{"compound": "tetragonal Sr₃Al₂O₆", "space_group": "#139", "method": "r2SCAN with independent particles and HSE06's gap", "electronic contribution to the relative permittivity at the independent-particle level": 3.24, "Abbe no.": 47.1, "polarization-dependent absorption edge shift [eV]": 0.68, "absorption coefficient at 589 nm [per μm]": 0.00}
{"compound": "CdGeP₂ chalcopyrite", "measured": "electronic permittivity 9.85 (chalcopyrite)", "method": "r2SCAN with independent particles and r2SCAN's gap", "electronic contribution to the relative permittivity at the independent-particle level": 11.19, "polarization-dependent absorption edge shift [eV]": 0.22}
{"compound": "InAlSiO4", "space_group": "Pna21", "method": "r2SCAN with independent particles and HSE06's gap", "electronic contribution to the relative permittivity at the independent-particle level": 3.64, "Abbe no.": 10.8, "polarization-dependent absorption edge shift [eV]": 0.11, "photovoltaic efficiency limit for an absorber thickness of 500 nm [%]": 1.3, "absorption coefficient at 589 nm [per μm]": 0.00}
{"compound": "rhombohedral InGaSe₂", "space_group": "#160", "method": "r2SCAN+rVV10 with independent particles and r2SCAN+rVV10's gap", "electronic contribution to the relative permittivity at the independent-particle level": 8.01, "polarization-dependent absorption edge shift [eV]": 1.01}
{"compound": "hexagonal NaNbTe₂", "space_group": "#194", "method": "r2SCAN+rVV10 with independent particles and G0W0's gap", "electronic contribution to the relative permittivity at the independent-particle level": 13.21, "polarization-dependent absorption edge shift [eV]": 0.45}
{"compound": "chalcopyrite ZnSnAs₂", "space_group": "#122", "measured": "electronic permittivity 13 (in the basal plane)", "method": "r2SCAN+rVV10 with independent particles and HSE06's gap", "electronic contribution to the relative permittivity at the independent-particle level": 12.41, "polarization-dependent absorption edge shift [eV]": 0.00, "photovoltaic efficiency limit for an absorber thickness of 30 nm [%]": 8.3, "absorption coefficient at 589 nm [per μm]": 12.18}
{"compound": "LiZnO", "space_group": "R-3m", "method": "an independent-particle absorption spectrum (r2SCAN, shifted to HSE06's gap)", "electronic contribution to the relative permittivity at the independent-particle level": 6.08, "long-wavelength birefringence in the independent-particle approximation": 0.015, "static refractive index in the independent-particle approximation": 2.47, "computed energy of the absorption threshold above the fundamental gap [eV]": 0.72}
{"compound": "monoclinic Ge₂As₂Te", "space_group": "#9", "method": "r2SCAN+rVV10 with independent particles and r2SCAN+rVV10's gap", "electronic contribution to the relative permittivity at the independent-particle level": 16.96, "polarization-dependent absorption edge shift [eV]": 0.06}
{"compound": "tetragonal K₂NaPO₄", "space_group": "#82", "system": "gap: HSE06, wavelength: 589, thickness: 500", "method": "r2SCAN+rVV10 with independent particles and HSE06's gap", "electronic contribution to the relative permittivity at the independent-particle level": 2.36}
{"compound": "Sn3S2Br2", "space_group": "C2/m", "method": "r2SCAN+rVV10 with independent particles and HSE06's gap", "electronic contribution to the relative permittivity at the independent-particle level": 8.58, "polarization-dependent absorption edge shift [eV]": 0.43, "photovoltaic efficiency limit for an absorber thickness of 500 nm [%]": 18.4, "absorption coefficient at 589 nm [per μm]": 2.90}
{"compound": "orthorhombic Al₃AsSe₂S", "space_group": "#38", "method": "r2SCAN+rVV10 with independent particles and HSE06's gap", "electronic contribution to the relative permittivity at the independent-particle level": 5.80, "Abbe no.": 16.0, "polarization-dependent absorption edge shift [eV]": 0.25, "photovoltaic efficiency limit for an absorber thickness of 500 nm [%]": 1.3, "absorption coefficient at 589 nm [per μm]": 0.00}
{"compound": "monoclinic Al₃AsSe₃", "space_group": "#8", "method": "r2SCAN+rVV10 with independent particles and HSE06's gap", "electronic contribution to the relative permittivity at the independent-particle level": 6.14, "polarization-dependent absorption edge shift [eV]": 0.70, "photovoltaic efficiency limit for an absorber thickness of 500 nm [%]": 5.2, "absorption coefficient at 589 nm [per μm]": 0.02}
{"compound": "trigonal BaGaSnH", "space_group": "#156", "method": "r2SCAN with independent particles and r2SCAN's gap", "electronic contribution to the relative permittivity at the independent-particle level": 15.69, "polarization-dependent absorption edge shift [eV]": 0.72}
{"compound": "demicheleite-(Cl) (BiSCl)", "space_group": "Pnma", "method": "r2SCAN+rVV10 with independent particles and r2SCAN+rVV10's gap", "electronic contribution to the relative permittivity at the independent-particle level": 7.67, "polarization-dependent absorption edge shift [eV]": 0.29}
{"compound": "rhombohedral In₂ZrBr₆", "space_group": "#148", "method": "r2SCAN+rVV10 with independent particles and HSE06's gap", "electronic contribution to the relative permittivity at the independent-particle level": 5.04, "Abbe no.": 8.5, "polarization-dependent absorption edge shift [eV]": 0.11, "photovoltaic efficiency limit for an absorber thickness of 500 nm [%]": 4.0, "absorption coefficient at 589 nm [per μm]": 0.00}
{"compound": "rhombohedral Sb₂TeSe₂", "space_group": "#160", "method": "r2SCAN with independent particles and optB86b-vdW's gap", "electronic contribution to the relative permittivity at the independent-particle level": 35.06, "polarization-dependent absorption edge shift [eV]": 0.12}
{"compound": "hexagonal Be₇P₂Se₄", "space_group": "#194", "method": "an independent-particle absorption spectrum (r2SCAN+rVV10, shifted to HSE06's gap)", "electronic contribution to the relative permittivity at the independent-particle level": 6.51, "long-wavelength birefringence in the independent-particle approximation": 0.010, "static refractive index in the independent-particle approximation": 2.55, "polarization-dependent absorption edge shift [eV]": 0.12, "computed energy of the absorption threshold above the fundamental gap [eV]": 1.50}
{"compound": "Li2Ge3ON4", "space_group": "Pca21", "method": "r2SCAN+rVV10 with independent particles and HSE06's gap", "electronic contribution to the relative permittivity at the independent-particle level": 4.16, "Abbe no.": 35.3, "polarization-dependent absorption edge shift [eV]": 0.50, "absorption coefficient at 589 nm [per μm]": 0.00}
{"compound": "orthorhombic NaB₅C", "space_group": "#62", "method": "an independent-particle absorption spectrum (r2SCAN+rVV10, shifted to HSE06's gap)", "electronic contribution to the relative permittivity at the independent-particle level": 5.75, "long-wavelength birefringence in the independent-particle approximation": 0.064, "static refractive index in the independent-particle approximation": 2.40, "polarization-dependent absorption edge shift [eV]": 1.25, "computed energy of the absorption threshold above the fundamental gap [eV]": 1.12}
{"compound": "Ba2HfTiO6", "space_group": "Fm-3m", "method": "r2SCAN with independent particles and HSE06's gap", "electronic contribution to the relative permittivity at the independent-particle level": 4.59, "Abbe no.": 26.1, "polarization-dependent absorption edge shift [eV]": 0.00, "absorption coefficient at 589 nm [per μm]": 0.00}
{"compound": "monoclinic Cd₃(SeO₃)₂(SeO₄)", "space_group": "#4", "method": "r2SCAN with independent particles and HSE06's gap", "electronic contribution to the relative permittivity at the independent-particle level": 3.48, "Abbe no.": 36.5, "polarization-dependent absorption edge shift [eV]": 0.18, "absorption coefficient at 589 nm [per μm]": 0.00}
{"compound": "orthorhombic BaPdS₂", "space_group": "#63", "method": "r2SCAN+rVV10 with independent particles and r2SCAN+rVV10's gap", "electronic contribution to the relative permittivity at the independent-particle level": 8.23, "polarization-dependent absorption edge shift [eV]": 0.26}
{"compound": "monoclinic K₂In₂SiS₄", "space_group": "#4", "method": "r2SCAN with independent particles and HSE06's gap", "electronic contribution to the relative permittivity at the independent-particle level": 5.36, "polarization-dependent absorption edge shift [eV]": 0.22, "photovoltaic efficiency limit for an absorber thickness of 500 nm [%]": 11.7, "absorption coefficient at 589 nm [per μm]": 0.00}
{"compound": "monoclinic RbAuBr₃", "space_group": "#12", "method": "r2SCAN+rVV10 with independent particles and HSE06's gap", "electronic contribution to the relative permittivity at the independent-particle level": 9.19, "polarization-dependent absorption edge shift [eV]": 0.81}
{"compound": "orthorhombic CdSnAsP", "space_group": "#24", "method": "r2SCAN+rVV10 with independent particles and r2SCAN+rVV10's gap", "electronic contribution to the relative permittivity at the independent-particle level": 12.72, "polarization-dependent absorption edge shift [eV]": 0.18}
{"compound": "orthorhombic BSeBr", "space_group": "#62", "system": "gap: HSE06, wavelength: 589, thickness: 500", "method": "r2SCAN with independent particles and HSE06's gap", "electronic contribution to the relative permittivity at the independent-particle level": 4.17}
{"compound": "rhombohedral WS₂", "space_group": "#166", "system": "gap: HSE06, wavelength: 589, thickness: 500", "measured": "WS2 (3R, R3m): electronic permittivity 6.8 (along c, 77 K, derived from reflectance at 0.83 um, liquid-nitrogen temperature)", "method": "r2SCAN+D4 with independent particles and HSE06's gap", "electronic contribution to the relative permittivity at the independent-particle level": 10.27}
{"compound": "triclinic Hg₃Ge₃Si₅O₁₇", "space_group": "#1", "method": "r2SCAN with independent particles and HSE06's gap", "electronic contribution to the relative permittivity at the independent-particle level": 2.88, "polarization-dependent absorption edge shift [eV]": 1.36, "photovoltaic efficiency limit for an absorber thickness of 500 nm [%]": 2.2, "absorption coefficient at 589 nm [per μm]": 0.00}
{"compound": "anti-Ruddlesden–Popper Ba4As2O", "space_group": "I4/mmm", "method": "r2SCAN with independent particles and r2SCAN's gap", "electronic contribution to the relative permittivity at the independent-particle level": 7.95, "polarization-dependent absorption edge shift [eV]": 0.55}
{"compound": "tetragonal LiAlGe₂As₄", "space_group": "#82", "method": "r2SCAN+rVV10 with independent particles and HSE06's gap", "electronic contribution to the relative permittivity at the independent-particle level": 10.46, "polarization-dependent absorption edge shift [eV]": 0.05, "absorption coefficient at 589 nm [per μm]": 6.19}
{"compound": "hexagonal KNb₂ReSe₆", "space_group": "#174", "method": "r2SCAN+rVV10 with independent particles and r2SCAN+rVV10's gap", "electronic contribution to the relative permittivity at the independent-particle level": 10.22, "polarization-dependent absorption edge shift [eV]": 1.16}
{"compound": "tetragonal Ba₂ZrS₄", "space_group": "#139", "method": "r2SCAN with independent particles and r2SCAN's gap", "electronic contribution to the relative permittivity at the independent-particle level": 6.81}